Simulation summary

At the PBEsol on HSE06 geometries level, Ag on Zn's site next to a vacancy of O in wurtzite ZnO in P63mc (charge +2, spin 1/2, about Cs symmetry, nucleus: Zn with 4 O at 1.95 to 2.00 Å, 3.07 Å from the atom with the most spin, mean of 2 alike) shows a quadrupole coupling eQVzz/h of ⁶⁷Zn of -9.05 MHz and a net spin on the atom (in its Voronoi cell) of 0.010 electrons.